Computed values

Si₃Ge:Se (P-4m2, [Se] = 7.5×10²⁰ cm⁻³, 6.25% of Ge sites), ordered alloy, periodically repeated neutral dopants, lattice constants fixed at the undoped r2SCAN values, no SOC by HSE06 on r2SCAN geometries (remark: not checked against measurements) => theoretical band gap of the pristine host 0.908 eV
ZnO (P63mc) with Tl on 6.25% of the Zn sites (2.6×10²¹ cm⁻³), periodic array of neutral dopants, at the undoped r2SCAN lattice, no spin-orbit coupling by HSE06 on r2SCAN geometries (remark: not checked against measurements) => theoretical band gap of the pristine host 2.514 eV
bulk GaN (P63mc) in which lead occupies 6.25% of the gallium positions (impurity density 2.7×10²¹ cm⁻³), without spin-orbit coupling, periodic arrangement of neutral dopant atoms, undoped bulk r2SCAN cell dimensions by HSE06 on r2SCAN geometries (remark: not checked against measurements) => theoretical band gap of the pristine host 3.199 eV
cubic SrTiO3 (Pm-3m) with Ce on 6.25% of the Ti sites (1.0×10²¹ cm⁻³), periodic array of neutral dopants, at the undoped r2SCAN lattice, no spin-orbit coupling by HSE06 on r2SCAN geometries (remark: not checked against measurements) => theoretical band gap of the pristine host 3.306 eV
Zn₂SnO₄ (P₄₁₂₂) doped with Ti on 6.25% of the Sn sites (7.7×10²⁰ cm⁻³), without spin-orbit coupling, periodic arrangement of neutral dopant atoms, undoped bulk r2SCAN cell dimensions by LAK on r2SCAN geometries (remark: not checked against measurements) => theoretical band gap of the pristine host 2.267 eV, theoretical lowest unoccupied minus highest occupied band energy in the doped supercell over the k-point set 2.304 eV
F-43m InSb host with carbon incorporated at 6.25% of the antimony lattice positions (9.0×10²⁰ cm⁻³), neutral dopants in a periodic supercell, lattice constants fixed at the undoped r2SCAN+rVV10 values, without SOC by r2SCAN meta-GGA (remark: not checked against measurements) => theoretical band gap of the pristine host 0.112 eV
wurtzite-structure CdS (P6₃mc) with an In concentration of 1.2×10²¹ cm⁻³, i.e. 6.25% of the Cd replaced, neutral dopants in a periodic supercell, lattice constants fixed at the undoped r2SCAN+rVV10 values, without SOC by HSE06 on r2SCAN geometries (remark: not checked against measurements) => theoretical band gap of the pristine host 2.215 eV
2H-MoS₂:Sb (P63/mmc, [Sb] = 3.7×10²⁰ cm⁻³, 1% of S sites), layered bulk, periodic dopants (q = 0), undoped r2SCAN+rVV10 cell, w/o SOC by LAK on r2SCAN+rVV10 geometries (remark: not checked against measurements) => theoretical band gap of the pristine host 1.080 eV
3C polytype of SiC (F-43m) with thallium substituting for 6.25% of the silicon at a dopant density of 3.0×10²¹ cm⁻³, without spin-orbit coupling, periodic arrangement of neutral dopant atoms, undoped bulk r2SCAN cell dimensions by HSE06 on r2SCAN geometries (remark: not checked against measurements) => theoretical band gap of the pristine host 2.223 eV
3C polytype of SiC (F-43m) with thallium substituting for 6.25% of the carbon at a dopant density of 3.0×10²¹ cm⁻³, without spin-orbit coupling, periodic arrangement of neutral dopant atoms, undoped bulk r2SCAN cell dimensions by HSE06 on r2SCAN geometries (remark: not checked against measurements) => theoretical band gap of the pristine host 2.223 eV
heavily Be-doped 4H-SiC (P6_3mc) with 6.25% substitution on the Si sublattice (3.0×10²¹ cm⁻³), dopants: neutral and periodic, site: hexagonal, neighbors: 4 C, lattice: undoped r2SCAN, site symmetry: 3m, SOC: off by HSE06 on r2SCAN geometries (remark: not checked against measurements) => theoretical band gap of the pristine host 3.137 eV
1.56 at.% Zn-substituted Si (Fd-3m, impurity density 7.7×10²⁰ cm⁻³), without spin-orbit coupling, periodic arrangement of neutral dopant atoms, undoped bulk r2SCAN cell dimensions by HSE06 on r2SCAN geometries (remark: not checked against measurements) => theoretical band gap of the pristine host 1.142 eV
2H-WSe2 (P63/mmc) with O on 1% of the Se sites (3.2×10²⁰ cm⁻³), bulk layered crystal, periodic array of neutral dopants, at the undoped r2SCAN+rVV10 lattice, no spin-orbit coupling by LAK on r2SCAN+rVV10 geometries (remark: not checked against measurements) => theoretical band gap of the pristine host 1.201 eV, theoretical lowest unoccupied minus highest occupied band energy in the doped supercell over the k-point set 1.196 eV
heavily Pb-doped 4H-SiC (P6_3mc) with 6.25% substitution on the C sublattice (3.0×10²¹ cm⁻³), dopants: neutral and periodic, site: hexagonal, neighbors: 4 Si, lattice: undoped r2SCAN, site symmetry: 3m, SOC: off by HSE06 on r2SCAN geometries (remark: not checked against measurements) => theoretical band gap of the pristine host 3.137 eV
substitutionally In-doped w-CdSe (P6₃mc), In_Cd at 2.78% site fraction of the Cd sublattice, 4.9×10²⁰ cm⁻³, neutral dopants in a periodic supercell, lattice constants fixed at the undoped r2SCAN+rVV10 values, without SOC by r2SCAN meta-GGA (remark: not checked against measurements) => theoretical band gap of the pristine host 1.120 eV
antimony-doped Ga₂O₃ in the α (R-3c) phase (Sb on 3.12% of Ga sites, 1.3×10²¹ Sb atoms per cm³), without spin-orbit coupling, periodic arrangement of neutral dopant atoms, undoped bulk r2SCAN cell dimensions by HSE06 on r2SCAN geometries (remark: not checked against measurements) => theoretical band gap of the pristine host 4.616 eV, theoretical lowest unoccupied minus highest occupied band energy in the doped supercell over the k-point set 2.046 eV
Zn₂SnO₄ (P₄₁₂₂) doped with H on 1.56% of the O sites (7.7×10²⁰ cm⁻³), ordered neutral dopant array, site next to 3 zinc and 1 tin atoms, undoped r2SCAN cell, site symmetry 1, no spin-orbit coupling by TASK on r2SCAN geometries (remark: not checked against measurements) => theoretical band gap of the pristine host 2.894 eV
heavily titanium-doped silicon (Fd-3m, 3.12% of sites substituted, 1.5×10²¹ cm⁻³), without spin-orbit coupling, periodic arrangement of neutral dopant atoms, undoped bulk r2SCAN cell dimensions by TASK on r2SCAN geometries (remark: not checked against measurements) => theoretical band gap of the pristine host 1.024 eV
2H-WSe2 (P63/mmc) with Cl on 6.25% of the Se sites (2.0×10²¹ cm⁻³), bulk layered crystal, periodic array of neutral dopants, at the undoped r2SCAN+rVV10 lattice, no spin-orbit coupling by LAK on r2SCAN+rVV10 geometries (remark: not checked against measurements) => theoretical band gap of the pristine host 1.201 eV
F-43m AlSb with [Zn_Al] = 1.1×10²¹ cm⁻³ (6.25% of Al sites), neutral dopants in a periodic supercell, lattice constants fixed at the undoped r2SCAN+rVV10 values, without SOC by LAK on r2SCAN geometries (remark: not checked against measurements) => theoretical band gap of the pristine host 1.645 eV
ZnTe (F-43m) with N on 1.56% of the Te sites (2.8×10²⁰ cm⁻³), periodic array of neutral dopants, at the undoped r2SCAN+rVV10 lattice, no spin-orbit coupling by TASK on r2SCAN geometries (remark: not checked against measurements) => theoretical band gap of the pristine host 2.624 eV
AlP (F-43m) with C on 3.12% of the Al sites (7.6×10²⁰ cm⁻³), periodic array of neutral dopants, at the undoped r2SCAN lattice, no spin-orbit coupling by LAK on r2SCAN geometries (remark: not checked against measurements) => theoretical band gap of the pristine host 2.399 eV